Computed values

Formula	Functional	Result
t-ZrO2 (100)/Cu2ZnSnS4 (100) heterojunction	r2SCAN+rVV10 with HSE06 band edges	valence-band edge of ZrO2 above that of Cu2ZnSnS4 -3.00 eV; conduction-band edge of ZrO2 above that of Cu2ZnSnS4 1.36 eV
Fe2O3 (0001)/BaAl2O4 (10-10) heterojunction, lattice match 2	r2SCAN+rVV10 with HSE06 band edges	valence-band edge of Fe2O3 above that of BaAl2O4 0.467 eV; conduction-band edge of Fe2O3 above that of BaAl2O4 -1.72 eV